r²SCAN+rVV10 gives the orthorhombic Pd3S(001)/orthorhombic Ag2BaSnS4(100) interface an interface dipole potential step ΔV of 0.05 eV. r²SCAN+rVV10 predicts that Fm-3m CrN(100) on Pm-3m TlBr(110) has an interface dipole potential step ΔV of -0.03 eV. r²SCAN+rVV10 gives the 2D heterostructure PtTeS/MoS2 a potential step due to the interface dipole of 0.11 eV. r²SCAN+rVV10 gives the 2D heterostructure PbFI/BiClTe a potential step due to the interface dipole of -0.058 eV. r²SCAN+rVV10 gives the tetragonal TaP(001)/cubic Ge(111) interface an interface dipole potential step ΔV of -0.29 eV. r²SCAN+rVV10 predicts that the 2D heterostructure Bi2Se3/WS2 has a potential step due to the interface dipole of 0.033 eV. r²SCAN+rVV10 predicts that the tetragonal NbP(001)/orthorhombic Bi2TeO6(010) interface has an interface dipole potential step ΔV of -0.10 eV. r²SCAN+rVV10 gives the 2D heterostructure BiOBr/In2Se3-tet a potential step due to the interface dipole of -0.033 eV. r²SCAN+rVV10 predicts that the rhombohedral BaTiO3(11-20)/tetragonal ZnCN2(110) interface has an interface dipole potential step ΔV of -1.62 eV. r²SCAN+rVV10 predicts that the 2D heterostructure PdSe2/In2Se3-oct has a potential step due to the interface dipole of -0.075 eV. r²SCAN+rVV10 gives the 2D heterostructure PtSe2/BiTeCl (remark: unreliable, as it has next to no gap) a potential step due to the interface dipole of -0.007 eV. r²SCAN+rVV10 gives the rhombohedral Ge4As2Te7(0001)/orthorhombic BaPdS2(110) interface an interface dipole potential step ΔV of 1.02 eV. r²SCAN+rVV10 predicts that the hexagonal Zr5Al3C(0001)/cubic Na2Se(111) interface has an interface dipole potential step ΔV of 1.20 eV. r²SCAN+rVV10 predicts that the hexagonal InN(0001)A/tetragonal TlInTe2(110) interface has an interface dipole potential step ΔV of 0.51 eV. r²SCAN+rVV10 gives Pm-3m RuAl(111) on Fm-3m ZrO2(111) an interface dipole potential step ΔV of 0.19 eV. r²SCAN+rVV10 gives the tetragonal CdGeAs2(101)/tetragonal AgAlSe2(101) interface, coincidence cell 2 an interfacial dipole shift of -0.58 eV. r²SCAN+rVV10 predicts that the NiAs-type RhTe(10-11)/orthorhombic La3TaO7(110) interface has an interface dipole potential step ΔV of 2.29 eV. r²SCAN+rVV10 gives the rhombohedral Sb2TeSe2(0001)/cuprite Cu2O(111) interface an interface dipole potential step ΔV of -0.66 eV. r²SCAN+rVV10 gives the 2D heterostructure GeBi2Te4/CdI2 a potential step due to the interface dipole of 0.059 eV. r²SCAN+rVV10 predicts that R-3m NaInSe2(01-12) on R3m Sb2TeSe2(0001) has an interface dipole potential step ΔV of 0.09 eV. r²SCAN+rVV10 predicts that the hexagonal C(0001)/trigonal GeO2(10-10) interface has an interface dipole potential step ΔV of -0.33 eV. r²SCAN+rVV10 predicts that the cubic C(100)/hexagonal MoTe2(0001) interface has an interface dipole potential step ΔV of 0.58 eV. r²SCAN+rVV10 gives the cubic GaSb(110)/orthorhombic LaYO3(001) interface an interface dipole potential step ΔV of 1.32 eV. r²SCAN+rVV10 predicts that Cmm2 V2MoO8(010) on F-43m GaAs(110) has an interface dipole potential step ΔV of 2.02 eV.